DFT results

With HSE06, we obtain for the (10-11) surface plane of hexagonal N2 Se1 Zr2 [P6_3/mmc, hexagonal] (9.2 Å slab) an electron affinity of 4.31 eV.
With r²SCAN, we obtain for the (100) surface plane of tetragonal Hf1 N1 Nb2 [P4/nmm, tetragonal] (9.7 Å slab) a density of states within about 0.2 eV of the Fermi level of 0.782 states/eV per atom.
Calculations on a 2D form of monoclinic Re1 Se4 Zr1 [C2/m, monoclinic] (2 monolayers) with LDA yield a theoretical band gap of 0.00 eV.
Calculations on the (100) surface plane of tetragonal Al1 Mg4 Pd1 [I422, tetragonal] (16.8 Å slab) with MS-B86bl yield a density of states within about 0.2 eV of the Fermi level of 0.438 states/eV per atom.
Calculations on monoclinic ordered Mg1.5Cd0.5SnO3 [Pm, monoclinic] with mBJ yield a theoretical widest gap near the Fermi level of 2.178 eV and a theoretical gap between filled and empty levels of 2.178 eV.
With r²SCAN, we obtain for a neutral Si vacancy (6-fold site) in Y2Au2Si3 [P21/m] (28-atom cell) a density of states within about 0.4 eV of the Fermi level of 0.286 states/eV per atom.
With PBEsol+DMFT, we obtain for orthorhombic B1 C3 Co4 Er4 [Fmmm, orthorhombic] (remark: 4f levels left out) a theoretical band gap of 0.00 eV.
With r2SCAN+D3(BJ), we obtain for the (001) surface plane of tetragonal Li1 Lu1 S2 [I4_1/amd, tetragonal] (8.1 Å slab) a surface energy of 0.78 J/m2.
Calculations on Li at the Mg position (site 2 of 2) in monoclinic ordered Mg0.75Zn0.25O [C2/c, monoclinic] (site fraction 1/12) with r²SCAN yield a substitution energy of 3.32 eV.
Calculations on Sb substituting for Pb in Cs2PbCrCl6 [I4/m] (1 in 4) with HSE06 (remark: doubtful: it includes the strain energy of another functional's geometry) yield a substitution energy of 2.54 eV.
With r2SCAN+SOC, we obtain for rhombohedral Cu1 Ga1 Y4 Zn2 [R-3m, rhombohedral] a density of states within about 0.4 eV of the Fermi level of 0.733 states/eV per atom.
Calculations on a neutral As-site vacancy (site 2 of 7) in triclinic As7 Ga3 In4 [P1, triclinic] (supercell size: 28 atoms, reference: pure elements) with MACE-MPA-0 (machine-learned potential) yield a defect formation energy of 2.31 eV.